At the r²SCAN+rVV10 level, the reaction N-H* + SiH(NMe2)3 → N-Si(NMe2)3* + H2 (first ligand exchange) on β-Si$_3$N$_4$ (0001) surface with NH$_2$ and NH densities of 6.0 and 6.0 nm⁻², respectively (cell cross-section 1.50 nm² parallel to the surface) shows a difference in zero-point energy between the transition state and the adsorbed state of -0.13 eV, a ZPE correction to the transition state energy, referenced to the separated reactants of -0.12 eV, a ZPE(adsorbed state before reaction) − ZPE(separated reactants) of 0.01 eV and a ZPE contribution to the overall reaction energy, with reactants and products both at infinite separation of -0.25 eV.
According to r²SCAN + Landauer transport, fcc Cu asymmetric Σ75 grain boundary (3 $\bar{4}$ 0)/(2 $\bar{1}$1 10) (52.2°) with interstitial C (stability rank 2 (of 70 sites, from the most stable down) by ML interatomic potential, 1.04 solute atoms per nm² of area) (remark: this method missed its lab check on pure metals' clean boundaries) has a ΔRA relative to the clean boundary of 0.097 fΩ m², an AR of 0.293 fΩ m², a mean electron reflectance of 25.5 % and a Landauer–Büttiker conductance per unit area of 0.8701 ×10¹⁵ S/m².
At the DFT (r2SCAN) level, an added Rb atom in a-SiO$_2$ (q = +1, average of the lowest-energy sites of the cells) (remark: a learned potential made the glass) shows a Bader charge of Rb of 0.92 e and a total spin moment M$_{tot}$ of 0 μ_B.
According to PBE0-D3(BJ)//ωB97X-D3(BJ), the gas-phase dissociation AlMe2(NCO) → AlMe2 + NCO (remark: not checked against measurements) has a bond dissociation energy at 0 K of 5.32 eV.
According to rev-vdW-DF2//r²SCAN+rVV10, the reaction N(surface) + 3/2 F2(g) → 3 F(surface) + 1/2 N2(g) on originally bare TiN(100) in which 2.8 N per nm² were replaced by 3 F apiece (simulation cell with a 0.71 nm² cross-section parallel to the surface) (remark: not checked against measurements; a rebuilt layer, which a real surface needn't reach) has a cumulative average reaction energy up to this coverage, starting from zero of -10.24 eV.
At the r²SCAN+rVV10 level, a gain peak (mostly the antisymmetric C-H stretch of CH3 bonded to Si) in the infrared difference spectrum (after less before, reacting groups only, field normal to the surface, 20 cm-1 line width) of the step O-H* + SiMe3(NMe2) → O-SiMe3* + HNMe2 on silicon (100)-(2×1) surface with one OH group and one hydrogen atom per dimer and the groups lined up on one side of the row (cell covering 1.2 square nanometres) (remark: not checked against measurements; this method's intensities are noisy on Si and Ge, and weak ones by twofold or more; the product may have lower forms) shows a height-matched single-line IR intensity gained per simulation cell of 18 km/mol.
At the HSE06 ΔSCF on r²SCAN+rVV10 geometries level, a surface Hf atom (bonded to 5 F and 3 O; 2.1 Å below the adsorbate-free surface's top heavy atom) beside reacted HfI4 (split into HfI3 (on F) and I (on Hf)) on fluorinated monoclinic HfO$_2$($\bar{1}$11) surface (18.3 F/nm²) (coverage = 0.76/nm2) (remark: its lab check passed, but had no case like this; the surface is metastable, as it has a lower form; other products may be lower; less sure for a transition metal in a compound) shows a Hf 4f7/2 binding energy shift relative to the substrate peak of 0.45 eV.
At the ωB97X-D3(BJ) level, gaseous NH3 (name: ammonia) shows a ZPE of 0.940 eV.
At the unimolecular rate theory on ωB97M-V//PBE0-D3(BJ) level, gaseous Cu(P(CH3)3)(acac) (10 Pa in 100 Pa of N2, acac: acetylacetonate) (remark: this method missed its lab check on main-group rates) shows a log10 of an upper bound on the summed rates of all one-step unimolecular decomposition channels in s⁻¹ at 100 °C of -5.6, a log10 of an upper bound on the summed rates of all one-step unimolecular decomposition channels in s⁻¹ at 200 °C of -0.7, a log10 of an upper bound on the summed rates of all one-step unimolecular decomposition channels in s⁻¹ at 300 °C of 2.6, a log10 of an upper bound on the summed rates of all one-step unimolecular decomposition channels in s⁻¹ at 400 °C of 4.8 and a T at which k$_{uni}$,max = 0.01 s⁻¹ (upper bound, all one-step unimolecular decomposition channels) of 170 °C.
According to PBE0-D3(BJ), the gas-phase reaction BiCl2 → BiCl + Cl has a Bi-Cl bond distance to the departing ligand in the reactant complex of 2.427 Å, a total bond order to the leaving ligand (Wiberg-Mayer analysis) of 0.91, a relaxed force constant of the dissociating bond of 201 N/m, a net charge on the dissociating ligand in the undissociated reactant from Bader analysis of -0.53 e and a vertical electronic dissociation energy (unrelaxed fragments) of 315 kJ mol⁻¹.
At the RPBE//rev-vdW-DF2 level, the reaction CCHC(C)CH(C)O* → CCHC(C)CHO* + C* on Ru(10-11) (remark: not checked against measurements) shows a reaction energy with each species adsorbed separately of -1.21 eV.
According to detailed balance with unit sticking on rev-vdW-DF2, MoBr$_3$ on Mo(111) (remark: this method missed its lab check on binding energies; some starts fell apart, so it may be short-lived) has a desorption rate constant at 200 °C, log10(k/s⁻¹) of -61.2, a desorption rate constant at 300 °C, log10(k/s⁻¹) of -47.3 and a desorption rate constant at 400 °C, log10(k/s⁻¹) of -37.7.
At the HSE06-D3(BJ) on r²SCAN+rVV10 geometries level, a bilayer of GaSe-type In2SSe (Se-In-In-S from the bottom) on InSe midway between AbbA BaaB and AbbA CbbC stacking (bottom-up stacking notation, uppercase anions, strained into a commensurate 1×1 cell) (remark: not checked against measurements; sensitive to the layer spacing, which this method didn't relax) shows an energy relative to AbbA BaaB stacking of 22.58 meV per unit cell.
According to ωB97M-V/C-PCM//B3LYP-D4, the aqueous cleavage of the Si-Si bond of Si(SiH3)(PH2)(OH)-SiH3 (a cluster model of silicon with phosphorus) by F⁻ (3 further explicit waters, etchant at 1 mol/L, associative path) (remark: this method missed its lab check) has an effective activation Gibbs energy at 25 °C (maximum rise above the lowest preceding minimum, reactants included) of 58.7 kJ mol⁻¹ and a log10(k$_{Eyring}$/s⁻¹) per bond at 25 °C with 1 mol/L etchant of 2.5.
At the r²SCAN ΔSCF on HSE06 geometries level, an O atom (bonded to 2 Si at 1.59 to 1.67 Å with an angle of 139°; 3.5 Å from the defect's centre; 0.8 Å into the amorphous SiO2 from the Si/SiO2 interface at the channel's lower face) at a Si dangling bond (backed by three Si) (charge -1; 0.4 Å into the Si from the Si/SiO2 interface at the channel's lower face) in a stack of Hf$_{0.5}$Zr$_{0.5}$O$_2$/SiO$_2$/Si(001) (remark: atoms' shifts narrowly missed their lab check; one small model of the interface) shows an O 1s CLS vs. the average BE in the interior of the defect-free a-SiO$_2$ layer atop the channel of -1.22 eV.
According to HSE06 on r²SCAN+rVV10 geometries, Zn in place of Li at the 180° domain wall on (11-20) in R3c LiNbO3 (the Y wall, charge +1, defect at (0.25, 0.25, 0.25) of the non-polar parent's rhombohedral cell, one defect per 82 Å² of wall) (remark: not checked against measurements) has a domain-wall motion barrier without the defect, for the same wall area of 0.219 eV.
According to r²SCAN+rVV10, tetragonal (P42/nmc) ZrO2 with Ge on 6.25% of the cation sites (clamped to the polar phase's (001) plane at +1% biaxial strain, in its own lowest orientation, one quasi-random Zr30Ge2O64 cell) (remark: the tetragonal cell is distorted, and is tetragonal only on average) has an average volume per cation of 34.33 Å^3 and an average in-plane stress (positive = tensile, negative = compressive) of 3.4 GPa.
According to DD-PBE0, the N_O defect in a-In-Ga-Zn-O with a cation ratio of In:Ga:Zn = 5:1:6 (O site originally coordinated by four In atoms at 1.99, 2.19, 2.20 and 2.24 Å) (remark: a learned potential made the glass; not checked against measurements, and a related check on crystals missed; a single hole may be bound too weakly; one site in one model) has a (+1/0) CTL below the CBM of 0.87 eV, a (0/-1) CTL below the CBM of 1.76 eV, a (+1/0) CTL above the VBM of 1.95 eV and a (0/-1) CTL above the VBM of 1.06 eV.
According to RPBE-D3//r²SCAN+rVV10, TeEt2 adsorbed on hydroxylated α-Al2O3(0001), with 15.3 bridging OH per nm² (adsorbed without dissociation, 0.73/nm²) (remark: not checked against measurements) has an E$_{ads}$ (negative for stable adsorption) of -0.75 eV.
According to r²SCAN+rVV10, wurtzite-type AlN with boron substituted on 4.17% of the cation sites ((0001) film, +1% epitaxial strain, one Al$_{46}$B$_2$N$_{48}$ SQS supercell) (remark: not checked against measurements) has an a-axis lattice parameter of 3.113 Å and a c of 4.911 Å.
According to DFT (PBEsol), Ruddlesden-Popper Ca2HfO4 (stress-free, space group Pbca, the ideal Ruddlesden-Popper cell's axes a ≤ b) (remark: the same calculation in PBEsol on the r2SCAN+rVV10 structure missed its lab check) has an optical dielectric constant ε$_{opt}$ (E ∥ a) of 4.06, an ε$_∞$ (E ∥ b) of 4.06 and a high-frequency dielectric constant along c of 3.99.
At the rev-vdW-DF2 level, the reaction HCN* → CH* + N* on Si-terminated TiSi(210) (axes b < c < a) shows a C-N bond length in the transition state (breaking bond) of 1.95 Å, a TS imaginary mode frequency with a frozen slab (absolute value) of 507 cm-1, a q$_{Bader}$(ads) at the TS of -2.33 e and an E$_{ZPE}$(TS) − E$_{ZPE}$(IS) of -0.07 eV.
At the ωB97M-V//ωB97X-D3(BJ) level, the gas-phase reaction RuCp2 + Si(OH)3(Si(OH)3) → Ru(Si(OH)3)Cp + Si(OH)3(cyclo[CHCHCHCHCH]) (second reactant: a molecular model of an oxygen vacancy, which is an Si-Si bond; surface modeled: silica) (remark: not checked against measurements; the new group bends back onto the metal, which a surface may not allow) shows an enthalpy change of the reaction at 298 K of 273.5 kJ mol⁻¹, a Δ$_r$G(100 °C, 1 bar) of 258.7 kJ mol⁻¹, a Δ$_r$G(200 °C, 1 bar) of 254.8 kJ mol⁻¹, a Δ$_r$G(300 °C, 1 bar) of 250.9 kJ mol⁻¹ and a Δ$_r$G(400 °C, 1 bar) of 247.0 kJ mol⁻¹.
At the DFT (r2SCAN) level, interstitial Cu in MgO (Fm-3m) shows a nearest-neighbour distance d$_{NN}$ of Cu (neighbour: O), charge +2 of 1.80 Å.